1. clean RuAl(110) surface, C atom (in C6H15O3Si; bonded to 2 H, O and C; one of 3 alike) of reacted Si(OEt)4 (split into C6H15O3Si (on Al and Ru) and C2H5O (on Al and Ru)), at a coverage of 1.00/nm²: RPBE ΔSCF on r2SCAN+rVV10 geometries (remark: not checked against measurements; other products may be lower) core-level C 1s binding-energy shift (relative to C bonded to 2 H, O and C in gaseous Si(OEt)4, after adding the adsorbate-free surface's work function) -0.72 eV
2. pristine rhodium (111) substrate, C atom (bonded to N and 2 C, and to Rh of the surface; one of 2 alike) of intact adsorbed benzotriazole, at a coverage of 1.01/nm²: PBEsol ΔSCF on r2SCAN+rVV10 geometries (remark: not checked against measurements) core-level C 1s binding-energy shift (relative to C bonded to N and 2 C in gaseous benzotriazole, 1.38, 1.40 and 1.41 Å from its heavy neighbours, after adding the adsorbate-free surface's work function) -0.53 eV
3. α-cristobalite SiO2(101) slab with single (Q3) silanols at a coverage of 4.9 nm⁻², C atom (in C8H23HfN4; bonded to 3 H and N; C-N 1.45 Å; one of 2 alike) of the adsorbed product of the step O-Hf(NEtMe)3* + Me2NNH2 → O-Hf(NEtMe)2(NHNMe2)* + HNEtMe (earlier: Hf(NEtMe)4 binds at O-H and loses NEtMe as HNEtMe), at a coverage of 0.61/nm²: PBEsol ΔSCF on r2SCAN+rVV10 geometries (remark: not checked against measurements; the product may have lower forms) core-level C 1s binding-energy shift (relative to C bonded to 3 H and N in gaseous Me2NNH2) -0.66 eV
4. pristine ruthenium (0001) substrate, C atom (bonded to O and 2 C, and to Ru of the surface) of intact adsorbed acetone, at a coverage of 0.99/nm²: r2SCAN ΔSCF on r2SCAN+rVV10 geometries (remark: not checked against measurements) core-level C 1s binding-energy shift (relative to C bonded to O and 2 C in gaseous acetone, after adding the adsorbate-free surface's work function) -3.47 eV, initial-state part of the C 1s shift (relative to C bonded to O and 2 C in gaseous acetone, after adding the adsorbate-free surface's work function) 0.71 eV, final-state (screening) part of the C 1s shift (relative to C bonded to O and 2 C in gaseous acetone, after adding the adsorbate-free surface's work function) -4.18 eV
5. hydroxylated α-Al2O3(0001), with 15.3 bridging OH per nm², C atom (in C12H30HfN3; bonded to 2 H, N and C; one of 6 alike) of the adsorbed product of the step O-H* + Hf(NEt2)4 → O-Hf(NEt2)3* + HNEt2, coverage 0.73 per nm²: r2SCAN ΔSCF on r2SCAN+rVV10 geometries (remark: not checked against measurements; the product may have lower forms) core-level C 1s binding-energy shift (relative to C bonded to 2 H, N and C in gaseous Hf(NEt2)4) -1.44 eV, initial-state part of the C 1s shift (relative to C bonded to 2 H, N and C in gaseous Hf(NEt2)4) -0.76 eV, final-state (screening) part of the C 1s shift (relative to C bonded to 2 H, N and C in gaseous Hf(NEt2)4) -0.68 eV
6. (2×2) phase of fcc-site O on Ir(111) at 1/4 ML coverage, C atom (bonded to H and 2 C; C-C 1.36 to 1.47 Å; one of 2 alike) of intact adsorbed MgCp2, at a coverage of 0.98/nm²: PBEsol ΔSCF on r2SCAN+rVV10 geometries (remark: not checked against measurements; partly dissociated, with a bond stretched by over 18%) core-level C 1s binding-energy shift (relative to C bonded to H, 2 C and Mg in gaseous MgCp2, after adding the adsorbate-free surface's work function) -0.80 eV
7. HfZrO4 (Pc), C on O's site next to C on O's site, polar orthorhombic phase, Hf and Zr in alternate (001) planes, charge +2, on the O site with 2 Hf at 2.04 to 2.13 Å and 1 Zr at 2.17 Å and the O site with 2 Hf at 2.04 to 2.14 Å and 1 Zr at 2.17 Å, atom: C with 1 C at 1.25 Å, 2 Hf at 2.31 to 2.39 Å and 1 Zr at 2.60 Å, part of the defect: HSE06 ΔSCF on r2SCAN geometries (remark: such values missed their lab check) C 1s core-level shift with respect to C_O in the -2 charge state 4.88 eV
8. pristine molybdenum (110) substrate, C atom (bonded to 3 H and C; one of 2 alike) of intact adsorbed tricarbonyl(2,3-dimethylbutadiene)ruthenium, at a coverage of 0.89/nm²: RPBE ΔSCF on r2SCAN+rVV10 geometries (remark: not checked against measurements; at best metastable, as a reacted form is lower; a charge-transfer final state, so the main line may lie higher) core-level C 1s binding-energy shift (relative to C bonded to 3 H and C in gaseous Ru(dmbd)(CO)3, after adding the adsorbate-free surface's work function) -1.26 eV